r2SCAN predicts that Mg3Al2O6 (C2/m) has a total magnetic moment per atom of 0.0 μB/atom.

PBE with harmonic transition-state theory and trapping predicts that H in the Cu matrix with 200 ppm Y solute at a temperature of 300 °C has a log10 of the permeability in mol m⁻¹ s⁻¹ Pa^(−1/2) of -13.96.

r2SCAN gives Ag2Au3SeS4 (C2/m) a formation enthalpy of -0.1 eV per atom.

Our DFT code (PBE-D3) predicts that tetrakis(dimethylamido)titanium(IV) at 180 °C has an energy change for the reaction on oxide of -0.97 eV, a log₁₀(selectivity for oxide) of 3.73 and a log10 of the fractional coverage of the slower surface of -2.20.

r2SCAN predicts that CmAl4 (Imma) has a formation enthalpy of -0.3 eV per atom.

r2SCAN predicts that BaPaOsIr (Pmmn) has a total magnetic moment per atom of 0.0 μB/atom.

r2SCAN gives ordered PdGa0.5Al0.5 (P21) a cell volume per atom of 15 Å³ per atom.

r2SCAN gives ThBi (Pm-3m) a formation enthalpy of -0.7 eV per atom.

VASP (PBE, k-mesh) predicts that NV⁻ in 3C-SiC with cap Sn+Ge and back C at (−2, −2, +0.5)% strain has a ZPL position of 0.9761 eV, an excited-state radiative lifetime of 107 ns and a Stark difference dipole along z of 1.14 D.

r2SCAN predicts that RbVB2O6 (Pmn21) has a total magnetic moment per atom of 0.0 μB/atom.

r2SCAN predicts that C11H6O10 (P21/c) has a r2SCAN electronic dielectric constant of 2.14.

PBE gives Th2CN (I41/amd) a cell volume per atom of 18 Å³ per atom.

rev-vdW-DF2 gives Be2ThSe4 (C222) a mass density of 6.12 g/cc.

r²SCAN+U predicts that a neutral oxygen vacancy defect in BaGd2NiO5 (Immm) has a total magnetic moment change ΔM upon vacancy formation of 0.00 μ_B.

r2SCAN predicts that MoSBr (F-43m) has a total magnetic moment per atom of 0.0 μB/atom.

PBE gives LaAuAl3 (I4mm) a cell volume per atom of 21 Å³ per atom.

PBE gives rock-salt indium monoselenide (Fm-3m) a cell volume per atom of 26 Å³ per atom.

r2SCAN gives Ba2RuH6 (Fm-3m) a cell volume per atom of 14 Å³ per atom.

Our DFT code (PBEsol) predicts that GaN: GaN with 1 Al and 2 H added, and 1 Ga removed, in charge state +2, structure 2b1288 has an energy relative to the initial configuration of -0.25 eV.

r2SCAN gives ScNiP (Pnma) a cell volume per atom of 14 Å³ per atom.

r²SCAN+rVV10 gives RbBaSrPt (P3m1) a total magnetic moment per atom of 0.0 μB/atom.

VASP (r²SCAN) gives Zn-doped InP (1×10¹⁵ cm⁻³) under +0.6% strain (remark: the next with an even envelope) an energy splitting to the next level of 27.8 meV.

HSE06 gives Zn(OH)2 (P212121) a computed Eg^dir of 4.91 eV.

PBE predicts that the LaPd(1 0 0) surface (Fm-3m) has a surface formation energy of 0.6 J/m2.

r²SCAN+rVV10 gives ThO (thorium monoxide) (Fm-3m) a mass density of 12.67 g/cc, an energy above the convex hull of competing phases of 301 meV/atom, an atomisation energy per atom of 7.49 eV per atom and a DOS(EF) of 0.38 per eV per atom.

HSE06+D3 gives MoSI (F-43m) a computed band gap of 1.9 eV.

VASP (PBE, rigid bands) predicts that H–Si2Ge1–H stretched by 0.5% with 17×10¹² electrons added per cm² has a bandgap Stark shift of -98 meV.

r2SCAN gives TbAl (Pbcm) a cell volume per atom of 23 Å³ per atom.

r2SCAN predicts that K3AlO3 (C2/m) has a mass density of 2.66 g/cc, an energy above the convex hull of competing phases of -20 meV/atom and an atomisation energy per atom of 4.27 eV per atom.

VASP (HSE06 on PBE+U geometries) gives calcium in a 1000 nm thick film of Ga17In19N36 with a doping level of 1×10^18 cm^-3 a defect level above the VBM of 0.5157 eV, a log10(τ_SRH) of -9.27 s, an open-circuit voltage (VOC) of 1.13 V and a log₁₀ Jd of -18.2 A/cm².

r2SCAN gives Ti3Hg4C2 (R-3m) a formation enthalpy of -0.5 eV per atom.

r2SCAN predicts that MgMo2Ga4 (I4/mmm) has a total magnetic moment per atom of 0.0 μB/atom.